First-principles data

We ran RPBE-D3//r2SCAN+rVV10 on AlMe3 adsorbed on fluorinated rutile SnO2(110), with 4.7 terminal F and 4.7 bridging F per nm² (coverage 0.78 per nm², reacted: its Al on 2 F, rearranged, and in the adsorbate 1 Al-C bond opened and 1 C-C bond formed) (remark: not checked against measurements; electrons probably enter the slab's conduction band, so it's sensitive to the cell and method; depends on the slab's thickness) and found that its reactive adsorption energy (against half a free Al2Me6 molecule) is -3.64 eV.